Cmcm BaPd(010) on Im-3m Cs(110) was studied in r2SCAN+rVV10, where its work of separation equals 0.23 J/m², its shortest distance across equals 4.45 Å and its contact potential equals -0.03 eV.